Calculations on an O atom (bonded to 4 Zn; 3.61 Å from the defect) at an O vacancy holding one H (charge -1; as H on metal; the missing O was bonded to 4 Zn; nearest metals Zn at 1.7 Å, Zn at 1.8 Å, Zn at 1.9 Å, Zn at 2.1 Å and Zn at 3.2 Å) in amorphous indium zinc oxide with an atomic In:Zn ratio of 1:5 with DFT-r2SCAN (remark: such values missed their lab check; a learned potential made the glass; it may ionize in a larger cell; metals trap two of the electrons, and in HSE06 such forms are almost never as stable as charge +1) yield a ¹⁷O C_Q of 1.28 MHz and a ηQ of 0.64.

With rev-vdW-DF2, we obtain for GaEt3 on bare Al(111) (undissociated, 0.91 molecules/nm²) (remark: the same calculation in r2SCAN+rVV10 missed its lab check; at best metastable, as a reacted form is lower in r2SCAN+rVV10) an E_ads (negative for stable adsorption) of -0.77 eV.